DFT results

DFT-PBEsol predicts that randomly placed Ga atoms on Ta sites in Ta in Im-3m (12.0 per 100 lattice sites) has a root mean square deviation (RMSD) of atomic positions from the lattice sites of 0.08 Å and a largest principal strain against the equal-volume perfect lattice in any cell, good to 2 points of 0.7 %.

DFT-PBEsol gives randomly distributed Mg_Ir substitutional defects in cubic Ir in Fm3̄m (12.0 per 100 lattice sites) a root mean square deviation (RMSD) of atomic positions from the lattice sites of 0.04 Å and a largest principal strain against the equal-volume perfect lattice in any cell, good to 2 points of 0.1 %.

DFT-PBEsol gives randomly distributed Ti_Mo substitutional defects in cubic Mo in Im3̄m (25.0 per 100 lattice sites) a root mean square deviation (RMSD) of atomic positions from the lattice sites of 0.04 Å and a largest principal strain against the equal-volume perfect lattice in any cell, good to 2 points of 0.2 %.

DFT-PBEsol predicts that randomly distributed Mo_Ta substitutional defects in trigonal NTa₂ in P3̄m1 (12.1 per 100 lattice sites, or 18% of the Ta sites) has a root mean square deviation (RMSD) of atomic positions from the lattice sites of 0.05 Å and a largest principal strain against the equal-volume perfect lattice in any cell, good to 2 points of 0.2 %.

DFT-PBEsol gives randomly distributed Zr_Ti substitutional defects in orthorhombic Si₂Ti in Fddd (24.8 per 100 lattice sites, or 74% of the Ti sites) a root mean square deviation (RMSD) of atomic positions from the lattice sites of 0.06 Å and a largest principal strain against the equal-volume perfect lattice in any cell, good to 2 points of 0.7 %.

DFT-PBEsol predicts that randomly placed interstitial C atoms in CoSi2 in Fm-3m (12.1 per 100 lattice sites, begun on the site that a DFT search chose, begun with parallel moments) (remark: the interstitials may not be on their most stable site; many defects may have changed form on relaxing; some light atoms bonded to each other; not fully relaxed) has a root mean square deviation (RMSD) of atomic positions from the lattice sites of 0.33 Å, a largest principal strain against the equal-volume perfect lattice in any cell, good to 2 points of 2.2 %, an average number of Si neighbors per interstitial atom of 2.5 and an average number of Co neighbors per interstitial atom of 2.

DFT-PBEsol predicts that randomly distributed S_Ru substitutional defects in hexagonal Ru in P6₃/mmc (12.0 per 100 lattice sites) (remark: many defects may have changed form on relaxing) has a root mean square deviation (RMSD) of atomic positions from the lattice sites of 0.25 Å and a largest principal strain against the equal-volume perfect lattice in any cell, good to 2 points of 0.9 %.

DFT-PBEsol gives randomly placed interstitial F atoms in Al3Sc in Pm-3m (2.9 per 100 lattice sites) (remark: the interstitials may not be on their most stable site) a root mean square deviation (RMSD) of atomic positions from the lattice sites of 0.10 Å, a largest principal strain against the equal-volume perfect lattice in any cell, good to 2 points of 0.2 % and an average number of Al neighbors per interstitial atom of 2.